With DFT (LDA), we obtain for Sb₂Sc₂YZr (space group I4mm, no. 107) a density of electronic states g(E) within roughly 0.2 eV on either side of the Fermi level of 1.137 states/eV per atom.
With DFT-PBEsol, we obtain for the (100) surface of In4GaTe4Se (space group Imm2) (4.3 Å film) a density of electronic states g(E) within roughly 0.2 eV on either side of the Fermi level of 0.451 states/eV per atom.
Calculations on a (100)-oriented film of NbPd₈ (parent-cubic {110} orientation, thickness of about 8 Å, with replacement of the outermost palladium by platinum) with DFT-PBEsol yield a density of electronic states g(E) within roughly 0.2 eV on either side of the Fermi level of 1.289 states/eV per atom.
Calculations on the (100) surface of La2Pd2Cu (space group Immm) (6.8 Å film) with HISS+SOC yield a density of electronic states g(E) within roughly 0.2 eV on either side of the Fermi level of 0.677 states/eV per atom.
With r2SCAN+D3(BJ), we obtain for Mo₃Si₂V₃ (101̄0) (space group R32, no. 155) (slab thickness = 9.7 Å) a density of electronic states g(E) within roughly 0.2 eV on either side of the Fermi level of 0.805 states/eV per atom.
With DFT (LDA), we obtain for MoPdTa₂ (1 1 0) (space group P4/mmm, no. 123) (slab thickness = 11.4 Å) (remark: doubtful) a density of electronic states g(E) within roughly 0.2 eV on either side of the Fermi level of 0.739 states/eV per atom.
Calculations on a (101̄1)-oriented film of Ag₃Ga₃Mg (roughly 13 angstroms thick, using the ordered phase's crystallographic axes, outermost silver atoms replaced by lithium) with DFT-r2SCAN yield a density of electronic states g(E) within roughly 0.2 eV on either side of the Fermi level of 0.285 states/eV per atom.
Calculations on a (101)-oriented film of Mo₂Ti₃Zn (parent-cubic {310} orientation, thickness of about 9 Å, with replacement of the outermost titanium by niobium) with vdW-DF-cx yield a density of electronic states g(E) within roughly 0.2 eV on either side of the Fermi level of 1.075 states/eV per atom.
With DFT-PBEsol, we obtain for orthorhombic nickel monogermanide (0 0 1) (slab thickness = 11.5 Å) a density of electronic states g(E) within roughly 0.2 eV on either side of the Fermi level of 0.460 states/eV per atom.
Calculations on dicobalt germanide (space group P4/nmm, no. 129) with DFT-PBEsol yield a density of electronic states g(E) within roughly 0.2 eV on either side of the Fermi level of 1.185 states/eV per atom, a spin polarisation of the electronic states near the Fermi level of -70.35 % and a highest spin moment of any atom of 0.987 μB.
With DFT-PBEsol, we obtain for K2NiF4-type CrO₄Sr₂ (0 0 1) (slab thickness = 18.8 Å) a density of electronic states g(E) within roughly 0.2 eV on either side of the Fermi level of 0.395 states/eV per atom, a spin polarisation of the electronic states near the Fermi level of 91.13 % and a highest spin moment of any atom of 1.499 μB.
With DFT-HSE06, we obtain for the (010) surface of Ta2Ni2GeSi (space group Pmc21) (14.1 Å film) a density of electronic states g(E) within roughly 0.2 eV on either side of the Fermi level of 0.491 states/eV per atom.